Simulation summary

formula & symmetry & case & functional & remark & result \\
\hline
a 6-atom Re cluster on bare ZrN(100) & - & lowest flat-lying form & r2SCAN+rVV10 & the flat form isn't level & minimum Re–Re distance within the cluster 2.36 Å; nearest-neighbor distance to a surface N atom 1.98 Å; net Bader charge of the cluster -1.36 e; sum of the Hirshfeld spin moments of the cluster atoms 0.3 μ_B; cluster/support interaction energy with the isolated cluster kept at its adsorbed geometry (positive for attraction) 16.37 eV \\
H$_3$PO$_4$-assisted hydrolysis of the Si–O bond in Si(OH)$_3$-OHf(OH)$_3$ (hafnium silicate cluster model) in aqueous solution & - & 3 additional explicit water molecules, 1 M etchant, associative mechanism & ωB97M-V/SMD//B3LYP-D4 & this method missed its lab check; includes the metal's uptake of water; the metal may hold too few waters; forms with a further bridge, which can be much lower, were left out & G(adduct intermediate) − G(separated reactants) at 25 °C 0.8 kJ mol⁻¹; ΔG(separated reactants → product complex) at 25 °C -81.9 kJ mol⁻¹ \\
hydroxylated α-Al$_2$O$_3$(0001) (15.3 bridging OH/nm²) & - & band of the symmetric Mo-F stretch of F bonded to Mo (mixed with the Al-O stretch of OH bonded to two Al; bend of OH bonded to two Al; one mode per cell) at the reacting site before the step O-H* + O-MoF5* → (O)2MoF4* + HF (earlier: MoF6 binds at O-H and loses F as HF), cell area 1.4 nm² & DFT-PBEsol & not checked against measurements; less sure, as it couples to atoms that were held; rough, from few k-points & IR intensity per cell summed over both in-plane directions 260 km/mol \\
monoclinic HfO2(010) between W(110) electrodes & - & W atom (bonded to 1 O at 2.17 Å and 10 W at 2.71 to 3.22 Å; bonded to the added O; 2.2 Å into the electrode from the electrode's outer plane) at interstitial O (2.5 Å into the electrode from the electrode's outer plane) in a stack & r2SCAN ΔSCF & atoms' shifts narrowly missed their lab check; one small model of the interface & W 4f7/2 CEBE (zero at E$_F$, scale calibrated to one measured line) 31.40 eV; ΔE$_B$(W 4f) relative to the electrode-interior average without the defect 0.37 eV \\
IrSi & Pnma & interstitial I, another low site, I takes a site of Si and pushes that atom out, I next to 6 Ir and 2 Si, host Si displaced off the lattice sites, 0.12 Å from the nearest ideal Si site & DFT (r2SCAN) & rough, from a coarse k-mesh & V$_{rel}$ 26.9 Å³ \\
reaction MoCp2Cl2* → MoCpCl2* + (Cp)* on Mo(110) precovered with 11.4 H per nm² & - & surface cell area 1.75 nm² & r2SCAN+rVV10//rev-vdW-DF2 & the same calculation in rev-vdW-DF2 missed its lab check on clean surfaces' barriers; the clean surface's value is doubtful; the clean surface was searched harder than the layer; DFT didn't follow the whole path; it binds differently on the clean surface & change in apparent activation energy relative to the clean surface, both measured from the gas phase 2.35 eV \\
amorphous In-Ga oxide (In:Ga = 2:1) & - & Ga atom (bonded to 5 O; 2.52 Å from the defect) at interstitial H (charge -1; as a hydroxyl; nearest metals Ga at 2.5 Å, In at 2.7 Å, In at 2.8 Å, In at 3.0 Å and In at 3.1 Å) & DFT (r2SCAN) & such values missed their lab check; a learned potential made the glass; it may ionize in a larger cell; metals trap two of the electrons, and in HSE06 such forms are almost never as stable as charge +1; includes a lasting rearrangement of the glass & nuclear quadrupole coupling constant C_Q of ⁷¹Ga 14.1 MHz; EFG asymmetry parameter η 0.51 \\
pristine monoclinic ZrO$_2$($\bar{1}$11) & - & surface Zr atom (bonded to 6 O, and to C of the adsorbate; 1.3 Å below the adsorbate-free surface's top heavy atom; one of 3 alike) beside intact adsorbed MgCp2, coverage 0.75 × 10¹⁴ cm⁻² & r2SCAN on r2SCAN+rVV10 geometries & partly dissociated, with a bond stretched by over 18% & Bader charge on Zr in the ground state 2.62 e; q$_{Bader}$(Zr) with the core hole (hole charge included) 2.61 e; max–min spread in initial-state Zr 3d5/2 chemical shifts among like atoms 0.33 eV \\
a-SiOCN (11 at.% H, Si$_{40}$O$_{40}$N$_{18}$C$_{10}$H$_{14}$ supercell) & - & reaction Si-O + HCl → Si-Cl + H-O of one molecule with one Si-O bond, attack at Si 4-fold coordinated by O, leaving O 2-fold coordinated by Si with a 144° bond angle, one 1.63 Å bond chosen for low TS and product energies & r2SCAN+rVV10 & the glass is a bond-switching model & zero-point contribution to the precursor-state energy (referenced to the gas-phase molecule and pristine glass) 0.05 eV; transition-state ΔZPE with respect to the free molecule and the bare glass 0.07 eV; ZPE correction to the reaction energy (from the gas-phase molecule and pristine glass) 0.14 eV \\
interstitial H in amorphous Sn-Zn oxide (Sn:Zn = 1:2) & - & mean over 5 sites with 1 Sn + 1 Zn around the site & hybrid DFT (HSE06) & a learned potential made the glass; not checked against measurements; in r2SCAN it would probably ionise first at some sites & lowest elementary-step migration energy of metal-bound H to another metal, charge -1 0.97 eV \\
metal-ferroelectric-metal stack of (001)-oriented P4mm BaTiO$_3$ and Al(001) electrodes at zero bias & - & 16 cation planes thick, ending in TiO2 below and BaO above, fcc Al strained to fit the film, started as one domain, polarized away from the top interface & PBEsol on r2SCAN+rVV10 geometries & the same calculation in HSE06 missed its lab check; an electrode reconstructed; carriers spilled into the film in r2SCAN+rVV10, so barriers and fields reflect a pinned band edge, not the interface & electron Schottky barrier height with polarization pointing away from the interface -0.44 eV; conduction-band offset from the electrode Fermi level (P toward the interface) -0.14 eV; hole barrier height for polarization directed away from the interface 2.25 eV; hole barrier Φ$_h$ at the interface with positive bound polarization charge 1.96 eV \\
amorphous Ga-Zn oxide (Ga:Zn = 2:1) & - & Ga atom (bonded to 4 O; 2.38 Å from the defect) at interstitial H (charge +1; as a hydroxyl; nearest metals Zn at 2.3 Å, Ga at 2.4 Å, Zn at 2.5 Å, Ga at 2.7 Å and Ga at 3.2 Å) & DFT (r2SCAN) & not checked against measurements; a learned potential made the glass; includes a lasting rearrangement of the glass; without the cell's charged background, about 0.2 eV higher per unit of positive charge; with the core hole its sign may differ & Ga 1s binding energy shift in the initial-state approximation, relative to the Ga mean in the pristine film 0.07 eV; Ga 1s binding energy shift in the initial-state approximation, relative to the same atom without the defect 0.27 eV \\